Computed values

| compound | space group | method | remark | result |
|---|---|---|---|---|
| C$_4$Hf$_2$SiTi | P3m1 | MACE-MPA-0 (machine-learned potential) | doubtful: it relaxed to a cell whose proportions differ from the given one's by over 8% | arithmetic mean of the Voigt and Reuss shear moduli 27.75 GPa; Young's modulus E in the Hill approximation 78.12 GPa; elastic stiffness constant C$_{11}$ 211.3 GPa; elastic stiffness constant C$_{12}$ 171.1 GPa; elastic stiffness constant C$_{13}$ 110.7 GPa; elastic stiffness constant C$_{33}$ 139.6 GPa |
| S$_2$Se$_4$Zr$_3$ | P3m1 | MACE-MPA-0+D3(BJ) (machine-learned potential) | - | arithmetic mean of the Voigt and Reuss shear moduli 22.65 GPa; Young's modulus E in the Hill approximation 55.84 GPa; elastic stiffness constant C$_{11}$ 119.7 GPa; elastic stiffness constant C$_{12}$ 20.21 GPa; elastic stiffness constant C$_{13}$ 7.96 GPa; elastic stiffness constant C$_{33}$ 42.74 GPa |
| AlGaMgS$_2$SeTe | P1 | HSE06 | - | arithmetic mean of the Voigt and Reuss shear moduli 21.05 GPa; Young's modulus E in the Hill approximation 53.70 GPa; ΔE$_{mix}$ vs. P1 MgGaAlSe$_3$Te and P1 MgGaAlS$_3$Te 2.311 meV/atom; ν (Hill average) 0.275; polycrystalline P-wave velocity 4.317 km/s; polycrystalline transverse sound velocity 2.404 km/s |
| ordered BaSn$_{2.75}$Ge$_{0.25}$ | Imm2 | MACE-MPA-0 (machine-learned potential) | - | arithmetic mean of the Voigt and Reuss shear moduli 17.42 GPa; Young's modulus E in the Hill approximation 44.94 GPa; highest Γ-point phonon frequency of the simulation cell 144.6 cm^-1; ΔE$_{mix}$ vs. I4/mmm BaGe$_3$ and I4/mmm BaSn$_3$ 0.838 meV/atom; ν (Hill average) 0.290; polycrystalline P-wave velocity 3.064 km/s |
| AlGaS$_3$ | Cmc2$_1$ | PET-OMat-S+D3(BJ) (machine-learned potential) | - | arithmetic mean of the Voigt and Reuss shear moduli 24.87 GPa; Young's modulus E in the Hill approximation 62.29 GPa; ν (Hill average) 0.252 |
| BaLa$_3$Mg$_{10}$Si$_6$ | I4mm | MACE-MPA-0 (machine-learned potential) | - | arithmetic mean of the Voigt and Reuss shear moduli 33.18 GPa; Young's modulus E in the Hill approximation 81.89 GPa; highest Γ-point phonon frequency of the simulation cell 331.5 cm^-1; ΔE$_{mix}$ vs. P4mm La$_2$Mg$_5$Si$_3$ and P4mm Ba$_2$Mg$_5$Si$_3$ 20.78 meV/atom; ν (Hill average) 0.234; polycrystalline P-wave velocity 5.293 km/s |
| Au$_3$Si$_2$Sr | C2/m | PET-OMat-S (machine-learned potential) | - | arithmetic mean of the Voigt and Reuss shear moduli 21.04 GPa; Young's modulus E in the Hill approximation 57.89 GPa; ν (Hill average) 0.376; polycrystalline P-wave velocity 3.270 km/s; polycrystalline transverse sound velocity 1.460 km/s; elastic Debye temperature θ$_D$ 178.9 K |
| In$_2$N$_3$Sc | P3m1 | PBEsol | - | arithmetic mean of the Voigt and Reuss shear moduli 48.29 GPa; Young's modulus E in the Hill approximation 129.9 GPa; elastic stiffness constant C$_{11}$ 230.0 GPa; elastic stiffness constant C$_{12}$ 110.3 GPa; elastic stiffness constant C$_{13}$ 87.40 GPa |
| IrCo | I41/amd | PET-OMat-S (machine-learned potential) | - | arithmetic mean of the Voigt and Reuss shear moduli 147.7 GPa; Young's modulus E in the Hill approximation 348.7 GPa; elastic stiffness constant C$_{11}$ 315.6 GPa; elastic stiffness constant C$_{12}$ 128.6 GPa; elastic stiffness constant C$_{13}$ 105.8 GPa; elastic stiffness constant C$_{33}$ 327.2 GPa |
| HfSc5Rh4In6 | Amm2 | PET-OMat-S (machine-learned potential) | - | arithmetic mean of the Voigt and Reuss shear moduli 44.01 GPa; Young's modulus E in the Hill approximation 113.8 GPa; highest Γ-point phonon frequency of the simulation cell 251.2 cm^-1; ΔE$_{mix}$ vs. P$\bar{6}$2m Hf$_3$Rh$_2$In$_3$ and P$\bar{6}$2m Sc$_3$Rh$_2$In$_3$ -5.479 meV/atom; ν (Hill average) 0.293; polycrystalline P-wave velocity 4.400 km/s |
| AuHf$_4$S$_8$ | F$\bar{4}$3m | PET-OMat-S (machine-learned potential) | - | arithmetic mean of the Voigt and Reuss shear moduli 22.16 GPa; Young's modulus E in the Hill approximation 59.79 GPa; elastic stiffness constant C$_{11}$ 83.71 GPa; elastic stiffness constant C$_{12}$ 57.28 GPa; elastic stiffness constant C$_{44}$ 31.32 GPa; ν (Hill average) 0.349 |
| ordered Sn$_{0.1875}$Si$_{0.3125}$Ge$_{0.5}$ | R3m | MACE-MPA-0 (machine-learned potential) | - | arithmetic mean of the Voigt and Reuss shear moduli 28.57 GPa; Young's modulus E in the Hill approximation 74.63 GPa; elastic stiffness constant C$_{11}$ 103.8 GPa; elastic stiffness constant C$_{12}$ 44.06 GPa; elastic stiffness constant C$_{13}$ 42.05 GPa; elastic stiffness constant C$_{33}$ 113.8 GPa |
| Al$_9$Cu$_4$Rh$_2$ | R3 | PET-OMat-S (machine-learned potential) | - | arithmetic mean of the Voigt and Reuss shear moduli 65.34 GPa; Young's modulus E in the Hill approximation 164.5 GPa; highest Γ-point phonon frequency of the simulation cell 400.7 cm^-1; ΔE$_{mix}$ vs. P$\bar{3}$m1 Cu$_2$Al$_3$ and P$\bar{3}$m1 Rh$_2$Al$_3$ -80.35 meV/atom; ν (Hill average) 0.259; polycrystalline P-wave velocity 6.263 km/s |
| Ag$_3$CuIn | Pnma | PET-OMAD-S (machine-learned potential) | - | arithmetic mean of the Voigt and Reuss shear moduli 20.01 GPa; Young's modulus E in the Hill approximation 56.35 GPa; ν (Hill average) 0.408; polycrystalline P-wave velocity 3.575 km/s; polycrystalline transverse sound velocity 1.407 km/s; elastic Debye temperature θ$_D$ 186.5 K |
| MnPtSe$_4$ | P2/m | r2SCAN+rVV10 | - | arithmetic mean of the Voigt and Reuss shear moduli 18.57 GPa; Young's modulus E in the Hill approximation 47.21 GPa; highest spin magnetic moment among all atomic sites 3.477 μ_B; ν (Hill average) 0.271 |
| CuCd2AlSe4 | I-4 | MACE-MPA-0 (machine-learned potential) | - | arithmetic mean of the Voigt and Reuss shear moduli 17.10 GPa; Young's modulus E in the Hill approximation 46.00 GPa; elastic stiffness constant C$_{11}$ 64.67 GPa; elastic stiffness constant C$_{12}$ 43.98 GPa; elastic stiffness constant C$_{13}$ 42.78 GPa; elastic stiffness constant C$_{33}$ 57.85 GPa |
| AgAu$_3$Cu$_{16}$Hf$_4$ | P$\bar{4}$3m | MACE-MPA-0 (machine-learned potential) | - | arithmetic mean of the Voigt and Reuss shear moduli 63.75 GPa; Young's modulus E in the Hill approximation 167.0 GPa; highest Γ-point phonon frequency of the simulation cell 299.9 cm^-1; ΔE$_{mix}$ vs. F$\bar{4}$3m HfAuCu$_4$ and F$\bar{4}$3m HfAgCu$_4$ -1.061 meV/atom; ν (Hill average) 0.310; polycrystalline P-wave velocity 4.387 km/s |
| Ag$_5$Cu$_2$FePd | Fmm2 | EAM (force field) | - | arithmetic mean of the Voigt and Reuss shear moduli 38.40 GPa; Young's modulus E in the Hill approximation 103.9 GPa; highest Γ-point phonon frequency of the simulation cell 203.8 cm^-1; ΔE$_{mix}$ vs. Fmmm FePd$_6$Cu$_2$ and Fmmm FeAg$_6$Cu$_2$ 21.49 meV/atom; ν (Hill average) 0.353; polycrystalline P-wave velocity 4.113 km/s |
| Co2Pt4Ni3 | C2/m | EAM (force field) | - | arithmetic mean of the Voigt and Reuss shear moduli 57.23 GPa; Young's modulus E in the Hill approximation 157.6 GPa; highest Γ-point phonon frequency of the simulation cell 247.3 cm^-1; ν (Hill average) 0.377; polycrystalline P-wave velocity 4.265 km/s; polycrystalline transverse sound velocity 1.898 km/s |
| Ga5AlP4As2 | Pm | PET-OMAD-S (machine-learned potential) | - | arithmetic mean of the Voigt and Reuss shear moduli 41.39 GPa; Young's modulus E in the Hill approximation 104.5 GPa; ν (Hill average) 0.263; empirically predicted hardness H$_V$ 6.250 GPa |
| Cu$_4$Ga$_4$Sr | I4/m | PET-OMat-S (machine-learned potential) | - | arithmetic mean of the Voigt and Reuss shear moduli 24.07 GPa; Young's modulus E in the Hill approximation 64.63 GPa; elastic stiffness constant C$_{11}$ 97.81 GPa; elastic stiffness constant C$_{12}$ 71.87 GPa; elastic stiffness constant C$_{13}$ 34.70 GPa; elastic stiffness constant C$_{33}$ 136.9 GPa |
| Na$_5$O$_4$Ru | C2/m | SevenNet-0 (machine-learned potential) | - | arithmetic mean of the Voigt and Reuss shear moduli 18.66 GPa; Young's modulus E in the Hill approximation 49.76 GPa; highest Γ-point phonon frequency of the simulation cell 521.3 cm^-1; ν (Hill average) 0.333; polycrystalline P-wave velocity 4.891 km/s; polycrystalline transverse sound velocity 2.447 km/s |
| AuCuSi$_2$Y$_2$ | P$\bar{6}$m2 | PET-MAD-S 1.6 (machine-learned potential) | - | arithmetic mean of the Voigt and Reuss shear moduli 51.42 GPa; Young's modulus E in the Hill approximation 130.5 GPa; elastic stiffness constant C$_{11}$ 192.9 GPa; elastic stiffness constant C$_{12}$ 71.92 GPa; elastic stiffness constant C$_{13}$ 65.08 GPa; elastic stiffness constant C$_{33}$ 103.0 GPa |
| Pb2Sn2SSe3 | P4mm | PBEsol | - | arithmetic mean of the Voigt and Reuss shear moduli 29.72 GPa; Young's modulus E in the Hill approximation 74.70 GPa; elastic stiffness constant C$_{11}$ 96.73 GPa; elastic stiffness constant C$_{12}$ 59.47 GPa; elastic stiffness constant C$_{13}$ 8.25 GPa; elastic stiffness constant C$_{33}$ 117.6 GPa |